Calculations on orthorhombic La3Y4In4 (space group Immm) with r2SCAN yield a resistivity times mean free path along worst axis of 72.2 ×10⁻¹⁶ Ω m² and a spin polarisation of current of 39 %. Calculations on monoclinic CsK2CeBr8 (space group P2/m) with r2SCAN+rVV10 yield an absorption of a small sphere in water (400 to 700 nm) of 8.4 μm²/μm³ and an absorption of a small sphere in water (700 to 1350 nm) of 13 μm²/μm³.